Calculated properties

Q: What does GGA-PBEsol give for Li2HgSnSeTe3 [Cm, #8]?
A: The formation energy per atom is -0.50 eV/atom.

Q: What does GGA-PBEsol give for SnSi3 [C2/m]?
A: The formation energy per atom is 0.12 eV/atom.

Q: What does r²SCAN give for Li4Ge4AsP3 [R3m, #160]?
A: The formation energy per atom is -0.36 eV/atom.

Q: What does r²SCAN give for scandium aluminum nitride (Sc2AlN3) [Pmmm, #47]?
A: The formation energy per atom is -1.84 eV/atom.

Task: estimate the WC result for intermetallic NiGaSn [F-43m, #216].
Answer: formation energy per atom -0.22 eV/atom

Q: What does r²SCAN+D3(BJ) give for TaNSe [R-3m, #166]?
A: The formation energy per atom is -1.16 eV/atom.

Q: What does mBEEF give for Be2Ge2P3As [C2, #5]?
A: The formation energy per atom is -0.32 eV/atom.

Task: estimate the optB88-vdW result for ordered Cs0.4Rb0.6H [C2/m, #12] (remark: doubtful: it includes the strain energy of another functional's geometry).
Answer: formation energy per atom -0.28 eV/atom

Task: estimate the r²SCAN+rVV10 result for MgHg3SeTe2S [Pm, #6].
Answer: formation energy per atom -0.42 eV/atom

Task: estimate the BEEF-vdW result for BaIn2Te2Se2 [C2, #5].
Answer: formation energy per atom -0.90 eV/atom

Task: estimate the HSE result for intermetallic Al3Sc2Au2Zn [P-4m2, #115].
Answer: formation energy per atom -0.51 eV/atom

Task: estimate the HSE result for SnSiS2Se2 [C2].
Answer: formation energy per atom -0.50 eV/atom

Task: estimate the RPA@PBEsol result for intermetallic VIr [Pm-3m, #221] (remark: doubtful: it includes the strain energy of another functional's geometry).
Answer: formation energy per atom -0.26 eV/atom

Q: What does HSE give for intermetallic IrCo2AlGa2 [I4mm, #107] (remark: doubtful)?
A: The formation energy per atom is -0.46 eV/atom.

Q: What does HSE give for CaCoOS [Cmc21, #36]?
A: The formation energy per atom is -2.00 eV/atom.

Task: estimate the r²SCAN+rVV10 result for Cu2CdSiO3Se [Cm, #8] (remark: doubtful: it includes the strain energy of another functional's geometry).
Answer: formation energy per atom -1.27 eV/atom